{"compound": "AlN", "system": "interstitial Zn atom (Zn_i), direction-averaged, at a neutral defect density of 1e20 cm^-3", "method": "HSE06 (partly with r²SCAN force constants) + T-matrix and Boltzmann transport", "remark": "the same calculation in r2SCAN missed its lab check", "phonon heat conductivity at a temperature of 200 K [W m-1 K-1]": 155, "phonon heat conductivity at a temperature of 400 K [W m-1 K-1]": 91.0, "phonon heat conductivity at a temperature of 600 K [W m-1 K-1]": 68.0}
{"compound": "ZnO", "system": "Zn-site Sn (Sn_Zn), +2 charge state, 1 × 10²⁰ defects per cm³, excluding scattering by free carriers, isotropic average", "method": "HSE06 (partly with r²SCAN force constants) + T-matrix and Boltzmann transport", "remark": "the same calculation in r2SCAN missed its lab check on dopants that give free carriers; the defect's scattering is probably a little low; the change in the bonds probably reaches beyond the atoms calculated", "phonon heat conductivity at a temperature of 200 K [W m-1 K-1]": 57.0, "phonon heat conductivity at a temperature of 400 K [W m-1 K-1]": 28.1, "phonon heat conductivity at a temperature of 600 K [W m-1 K-1]": 18.2}
{"compound": "ZnInGaO4", "space_group": "No. 160", "system": "Ga-site Al (Al_Ga), 1 × 10²⁰ neutral defects per cm³, ordered configuration, averaged over crystal directions", "method": "r²SCAN + T-matrix and Boltzmann transport", "remark": "this method missed its lab check; the real, disordered material conducts heat much less well", "phonon heat conductivity at a temperature of 200 K [W m-1 K-1]": 41.6, "phonon heat conductivity at a temperature of 400 K [W m-1 K-1]": 16.8, "phonon heat conductivity at a temperature of 600 K [W m-1 K-1]": 10.6}
{"compound": "cubic BAs", "space_group": "No. 216", "system": "As-site P (P_As), neutral charge state, defect density 1×10²⁰ cm⁻³", "method": "PBEsol (partly with r²SCAN force constants) + T-matrix and Boltzmann transport", "remark": "the same calculation in r2SCAN missed its lab check", "phonon heat conductivity at a temperature of 200 K [W m-1 K-1]": 349, "phonon heat conductivity at a temperature of 400 K [W m-1 K-1]": 209, "phonon heat conductivity at a temperature of 600 K [W m-1 K-1]": 157}
{"compound": "4H-SiC", "space_group": "No. 186", "system": "C-site Zn (Zn_C), polytype 4H, site C_h, q = -1, unpaired electrons: 1, N_def = 1E20 cm^-3, carrier scattering excluded, direction-averaged", "method": "HSE06 (partly with r²SCAN force constants) + T-matrix and Boltzmann transport", "remark": "the same calculation in r2SCAN missed its lab check on dopants that give free carriers; the defect's scattering is probably a little low; leaves out scattering by the defect's spin or reorientation; rough, as its electronic state depends on the k-points", "phonon heat conductivity at a temperature of 200 K [W m-1 K-1]": 139, "phonon heat conductivity at a temperature of 400 K [W m-1 K-1]": 82.9, "phonon heat conductivity at a temperature of 600 K [W m-1 K-1]": 64.2}
{"compound": "alpha-Al2O3", "space_group": "No. 167", "system": "Al-site Hf (Hf_Al), +1 charge state, 1 × 10²⁰ defects per cm³, excluding scattering by free carriers, isotropic average", "method": "PBEsol (partly with r²SCAN force constants) + T-matrix and Boltzmann transport", "remark": "the same calculation in r2SCAN missed its lab check on dopants that give free carriers; the defect's scattering is probably a little low; may not be converged in the phonon mesh", "phonon heat conductivity at a temperature of 200 K [W m-1 K-1]": 37.7, "phonon heat conductivity at a temperature of 400 K [W m-1 K-1]": 19.0, "phonon heat conductivity at a temperature of 600 K [W m-1 K-1]": 13.1}
{"compound": "zinc-blende GaAs", "space_group": "F-43m", "system": "N on As's site, neutral, 1e20 defects/cm³", "method": "PBEsol (partly with r²SCAN force constants) + T-matrix and Boltzmann transport", "remark": "the same calculation in r2SCAN missed its lab check", "phonon heat conductivity at a temperature of 200 K [W m-1 K-1]": 41.0, "phonon heat conductivity at a temperature of 400 K [W m-1 K-1]": 20.8, "phonon heat conductivity at a temperature of 600 K [W m-1 K-1]": 13.7}
{"compound": "zinc-blende InP", "space_group": "F-43m", "system": "Au on In's site, charge -2, no free-carrier scattering, 1e20 defects/cm³", "method": "r²SCAN + T-matrix and Boltzmann transport", "remark": "this method missed its lab check on dopants that give free carriers; the defect's scattering is probably a little low", "phonon heat conductivity at a temperature of 200 K [W m-1 K-1]": 29.8, "phonon heat conductivity at a temperature of 400 K [W m-1 K-1]": 17.6, "phonon heat conductivity at a temperature of 600 K [W m-1 K-1]": 12.4}
{"compound": "C", "space_group": "No. 227", "system": "interstitial W atom (W_i), neutral charge state, defect density 1×10²⁰ cm⁻³", "method": "PBEsol (partly with r²SCAN force constants) + T-matrix and Boltzmann transport", "remark": "the same calculation in r2SCAN missed its lab check; from a small supercell, whose images affect the defect strongly", "phonon heat conductivity at a temperature of 200 K [W m-1 K-1]": 418, "phonon heat conductivity at a temperature of 400 K [W m-1 K-1]": 333, "phonon heat conductivity at a temperature of 600 K [W m-1 K-1]": 314}
{"compound": "MgO", "system": "O-site C (C_O), defect conc. 1E20/cm³, zero charge, 2 unpaired e⁻", "method": "PBEsol (partly with r²SCAN force constants) + T-matrix and Boltzmann transport", "remark": "the same calculation in r2SCAN missed its lab check; leaves out scattering by the defect's spin or reorientation; the change in the bonds probably reaches beyond the atoms calculated", "phonon heat conductivity at a temperature of 200 K [W m-1 K-1]": 65.3, "phonon heat conductivity at a temperature of 400 K [W m-1 K-1]": 33.3, "phonon heat conductivity at a temperature of 600 K [W m-1 K-1]": 21.7}
{"compound": "zinc-blende GeSi", "space_group": "F-43m", "system": "In on Ge's site, ordered model, charge -1, no free-carrier scattering, 1e20 defects/cm³", "method": "r²SCAN + T-matrix and Boltzmann transport", "remark": "this method missed its lab check on dopants that give free carriers; the real, disordered material conducts heat much less well", "phonon heat conductivity at a temperature of 200 K [W m-1 K-1]": 87.0, "phonon heat conductivity at a temperature of 400 K [W m-1 K-1]": 48.6, "phonon heat conductivity at a temperature of 600 K [W m-1 K-1]": 35.5}
{"compound": "zinc-blende BP", "space_group": "F-43m", "system": "As on B's site, neutral, 1e20 defects/cm³", "method": "HSE06 (partly with r²SCAN force constants) + T-matrix and Boltzmann transport", "remark": "the same calculation in r2SCAN missed its lab check; rough, as its electronic state depends on the k-points; the force constants are rough", "phonon heat conductivity at a temperature of 200 K [W m-1 K-1]": 213, "phonon heat conductivity at a temperature of 400 K [W m-1 K-1]": 117, "phonon heat conductivity at a temperature of 600 K [W m-1 K-1]": 87.7}
{"compound": "beta-Ga2O3", "system": "vacant O lattice site, threefold-coordinated O site with two octahedral Ga neighbors, charge state +2, free-carrier scattering neglected, defect concentration 1×10²⁰ cm⁻³, directionally averaged", "method": "HSE06 (partly with r²SCAN force constants) + T-matrix and Boltzmann transport", "remark": "the same calculation in r2SCAN missed its lab check on dopants that give free carriers; the defect's scattering is probably a little low; a lower structure may have been missed; this charge state may not be the stable one", "phonon heat conductivity at a temperature of 200 K [W m-1 K-1]": 16.6, "phonon heat conductivity at a temperature of 400 K [W m-1 K-1]": 9.04, "phonon heat conductivity at a temperature of 600 K [W m-1 K-1]": 6.38}
{"compound": "Ge", "system": "Li substitutional (Li_Ge), defect conc. 1E20/cm3, q = -1, 2 unpaired e⁻, excl. free-carrier scattering", "method": "HSE06 (partly with r²SCAN force constants) + T-matrix and Boltzmann transport", "remark": "the same calculation in r2SCAN missed its lab check on dopants that give free carriers; leaves out scattering by the defect's spin or reorientation; rough, as its electronic state depends on the k-points; rough, as an atom is too loosely held to be harmonic", "phonon heat conductivity at a temperature of 200 K [W m-1 K-1]": 31.3, "phonon heat conductivity at a temperature of 400 K [W m-1 K-1]": 20.3, "phonon heat conductivity at a temperature of 600 K [W m-1 K-1]": 15.4}
{"compound": "Si", "system": "Bi substitutional (Bi_Si), [defect] = 1×10²⁰ cm⁻³, q = +1, ignoring scattering from mobile carriers", "method": "r²SCAN + T-matrix and Boltzmann transport", "remark": "this method missed its lab check on dopants that give free carriers", "phonon heat conductivity at a temperature of 200 K [W m-1 K-1]": 75.5, "phonon heat conductivity at a temperature of 400 K [W m-1 K-1]": 48.7, "phonon heat conductivity at a temperature of 600 K [W m-1 K-1]": 36.2}
{"compound": "BN", "space_group": "F-43m", "system": "La on B's site, neutral, 1e20 defects/cm³", "method": "PBEsol (partly with r²SCAN force constants) + T-matrix and Boltzmann transport", "remark": "the same calculation in r2SCAN missed its lab check; from a small supercell, whose images affect the defect strongly", "phonon heat conductivity at a temperature of 200 K [W m-1 K-1]": 303, "phonon heat conductivity at a temperature of 400 K [W m-1 K-1]": 246, "phonon heat conductivity at a temperature of 600 K [W m-1 K-1]": 220}
{"compound": "wurtzite BeO", "space_group": "P63mc", "system": "Si on Be's site, neutral, 1e20 defects/cm³, averaged over directions", "method": "HSE06 (partly with r²SCAN force constants) + T-matrix and Boltzmann transport", "remark": "the same calculation in r2SCAN missed its lab check", "phonon heat conductivity at a temperature of 200 K [W m-1 K-1]": 159, "phonon heat conductivity at a temperature of 400 K [W m-1 K-1]": 117, "phonon heat conductivity at a temperature of 600 K [W m-1 K-1]": 90.1}
{"compound": "bixbyite In2O3", "system": "In-site Y (Y_In), indium site of C2 point symmetry, uncharged, [defect] = 1 × 10²⁶ m⁻³", "method": "r²SCAN + T-matrix and Boltzmann transport", "remark": "this method missed its lab check", "phonon heat conductivity at a temperature of 200 K [W m-1 K-1]": 22.9, "phonon heat conductivity at a temperature of 400 K [W m-1 K-1]": 9.57, "phonon heat conductivity at a temperature of 600 K [W m-1 K-1]": 6.30}